DFT results

When CaU2O7 in R-3m is calculated with r2SCAN, the ΔE(VB1–VB2) is 0.14 eV. We ran r2SCAN+U on the barium chromium americium oxide Ba2CrAmO6 in Fm-3m, #225 and found that its net spin moment is 0.10 μB per atom. We ran r2SCAN+U on the barium copper platinum oxide Ba2Cu2PtO6 in Cm, #8 and found that its formation energy is -1.57 eV/atom. We ran r2SCAN on intermetallic Ba2Sr3Mg4 in P-3m1, #164 and found that its formation energy is -0.01 eV/atom. When intermetallic ScMgHf2 in P4mm, #99 is calculated with r2SCAN, the B0 is 71 GPa. We ran r2SCAN+U+rVV10 on the potassium mercury iron chloride KHg2FeCl8 in P-1, #2 and found that its me* (⊥ bc) is 34 mₑ and its electron effective mass me* at 6° from the (001) normal is 38 mₑ. We ran r2SCAN on the barium rhodium iridium germanide Ba2Rh3IrGe4 in P-4m2, #115 and found that its interband contribution to ε2 at 3 eV is 12 and its interband contribution to ε2 at 5 eV is 5.8. We ran r2SCAN+U on NaTlUBr6 in P-31c and found that its electron effective mass m* is 23.00 mₑ. When Ca2MgAg4Zn3 in P-4m2 is calculated with r2SCAN, the bandwidth of hyperbolic dispersion is 0.00 eV and the ⟨ε2^inter⟩ (800–2500 nm) is 38. When the nickel chromium telluride NiCr2Te4 in Fd-3m, #227 is calculated with r2SCAN, the net spin moment is 0.71 μB per atom. When intermetallic BaSr4Ca4 in I4/mmm, #139 is calculated with r2SCAN, the B0 is 13 GPa. We ran r2SCAN+rVV10 on C18H17N3O in P21 and found that its mean Bader effective charge QB of C is 0.14 e, its mean Bader effective charge QB of H is 0.10 e, its mean Bader effective charge QB of O is -1.28 e and its mean Bader effective charge QB of N is -1.00 e.